DFT results

formula	symmetry	case	theory	remark	energy of substitution [eV]
fluorite-type PtAl2	Fm-3m	Cr substituting for Pt, 1 in 8	DFT (PBEsol)	-	4.38
Pt-Al compound Pt₁₁Al₅	P2/m	Ir substituting for Pt (Ir_Pt) (site 1 of 7), 1 in 22	DFT (PBEsol)	-	0.70
magnesium platinum phosphide (MgPt₅P)	P4/mmm	Se substituting for P (Se_P), 1 in 4	r2SCAN meta-GGA	-	2.08
titanium ruthenium phosphide (TiRuP)	P31m	As substituting for P (As_P) (next to 6 Ru and 3 Ti), 1 in 9	DFT (PBEsol)	-	1.26
Ir-Co compound IrCo₅	P-62m	Mn substituting for Co (Mn_Co) (next to 9 Co and 3 Ir), 1 in 30	DFT (PBEsol)	doubtful	-0.30
NaCl-type InTe	-	Ir substituting for In (Ir_In), 1 in 16	r2SCAN meta-GGA	doubtful	0.85
barium iridium oxide (Ba₆IrO₂)	C2/m	Sr substituting for Ba (Sr_Ba) (next to 3 O), 1 in 18	r²SCAN+SOC	doubtful: it includes the strain energy of another functional's geometry	0.03
stannite-type Cu₂HgSnTe₄	-	Rh substituting for Sn (Rh_Sn), 1 in 4	r²SCAN+D3(BJ)-ATM	-	0.82
MAX-phase Nb₂GaC	-	Ge substituting for Ga (Ge_Ga), 1 in 8	HSE06 hybrid DFT	-	0.12
Ba₂ZnSi₂O₇	C2/c	H substituting for O (H_O) (site 4 of 4), 1 in 14	DFT (PBEsol)	-	5.93
Cu₃VSe₂Te₂	Cmm2	Bi substituting for Te (Bi_Te), 1 in 8	r²SCAN+SOC	doubtful: it includes the strain energy of another functional's geometry	1.70
L12 Pt₃Ag	-	Re substituting for Ag (Re_Ag), 1 in 8	MACE-MPA-0 (machine-learned potential)	-	-1.52